Calculated properties

1. a Si dangling bond (backed by three Si) with added H near the interface of SiO2 on Si(001), 0.8 Å into the Si from interface 2: HSE06 (remark: one site in one model) total spin magnetization in charge state 0 0.00 Bohr magnetons
2. near-interface N_O with added F in a-SiO2/a-InGaZnO4 (model 2), a-InGaZnO4 side of interface 1, d = 6.4 Å: HSE06 (remark: one site in one model) total spin magnetization in charge state +2 0.00 Bohr magnetons
3. hydrogen interstitial close to the amorphous Al2O3/amorphous InGaZnO4 interface, distance to interface 1 = 0.5 Å, in a-InGaZnO4, CN(O) = 1 at q = +1, CN(Ga) = 1 and CN(Zn) = 1 at q = -1: HSE06 (remark: one site in one model) total spin magnetization in charge state -1 0.00 Bohr magnetons, nearest-neighbour distance of the H atom (H–Zn), q = -1 1.567 Å, IAO partial charge on H (charge state -1) -0.38 e
4. vacancy of Te beside a vacancy of Te across the layer in free-standing monolayer 2H-WTe2: HSE06 (remark: such sites, shapes and spins missed their lab check) overall spin moment when the charge is 0 0.0 Bohr magnetons, overall spin moment when the charge is -1 1 Bohr magnetons, overall spin moment when the charge is -2 0.0 Bohr magnetons
5. S_O in free-standing monolayer SnO: HSE06 (remark: such sites, shapes and spins missed their lab check) overall spin moment when the charge is +2 0.0 Bohr magnetons, nearest-neighbor distance of the S atom (to Sn) in the +2 charge state 2.56 Å, Bader charge on S (q = +2) -1.00 e, overall spin moment when the charge is +1 1 Bohr magnetons, nearest-neighbor distance of the S atom (to Sn) in the +1 charge state 2.50 Å, Bader charge on S (q = +1) -1.01 e
6. substitutional defect Si_Sn in an unsupported 1T-SnSe2 sheet one monolayer thick: HSE06 (remark: such sites, shapes and spins missed their lab check) overall spin moment when the charge is 0 0.0 Bohr magnetons, nearest-neighbor distance of the Si atom (to Se) in the 0 charge state 2.51 Å, Bader charge on Si (q = 0) 1.81 e
7. SiO2 on Si0.75Ge0.25(001) pseudomorphic to Si, Si dangling bond (backed by two Si and one Ge, a model of the Pb1 centre) with added OH near the interface, z = 1.0 Å into Si0.75Ge0.25, with z = 0 at interface 1: HSE06 (remark: one site in one model) total spin magnetization in charge state 0 0.00 Bohr magnetons
8. individual H atom on an unsupported graphene layer without defects, translocation transition state: rev-vdW-DF2 on r2SCAN+rVV10 geometries (remark: the spin state depends on the k-mesh) total magnetic moment μ_tot (spin contribution) 0.00 Bohr magnetons
9. hydrogen interstitial close to the amorphous HfO2/amorphous In3GaZn2O8 interface, distance to interface 2 = 3.6 Å, in a-In3GaZn2O8, CN(O) = 1 at q = +1, CN(Ga) = 1 and CN(In) = 1 at q = -1: HSE06 (remark: one site in one model; its depth differs with its charge) total spin magnetization in charge state -1 0.00 Bohr magnetons, nearest-neighbour distance of the H atom (H–Ga), q = -1 1.644 Å, IAO partial charge on H (charge state -1) -0.20 e
10. Se vacancy in freestanding monolayer 1T-ZrSe2: HSE06 (remark: a carrier spreads over the cell; such sites, shapes and spins missed their lab check) overall spin moment when the charge is +1 1 Bohr magnetons
11. oxygen vacancy with incorporated hydrogen near the interface between amorphous Al2O3 and the amorphous InGa3Zn2O8 beneath it, a-InGa3Zn2O8 side of interface 1, d = 1.1 Å: HSE06 (remark: one site in one model) total spin magnetization in charge state +1 0.00 Bohr magnetons, nearest-neighbour distance of the H atom (H–Ga), q = +1 1.567 Å, IAO partial charge on H (charge state +1) -0.17 e
12. O(Hf)3 dangling-bond defect near the a-HfO2/ML-WS2 interface, a-HfO2 side of interface 1, d = 1.9 Å: HSE06+D3(BJ) (remark: one site in one model) total spin magnetization in charge state -1 0.00 Bohr magnetons, nearest-neighbour distance of the O atom (O–Hf), q = -1 2.154 Å, IAO partial charge on O (charge state -1) -0.88 e